α-cristobalite SiO2(101) with 4.9 single silanols per nm², band of the Si-O stretch of OH bonded to Si (mixed with the bend of OH bonded to Si; motion of the slab's own bonds; the higher in wavenumber of 2 such; 2 modes per cell) at the reacting site after the step O-H* + Hf(MeCp)2Me(OMe) → O-Hf(MeCp)2Me* + MeOH, 1.6 nm² cell
functional: r²SCAN+rVV10
remark: such values missed their lab check in r2SCAN+rVV10; the product may have lower forms
harmonic vibrational frequency of the band's lowest mode: 967 1/cm
upper end of the band's harmonic frequency range: 978 1/cm
harmonic vibrational wavenumber for light polarised along the surface normal: 973 1/cm
harmonic frequency ω as probed by a surface-parallel IR field: 968 1/cm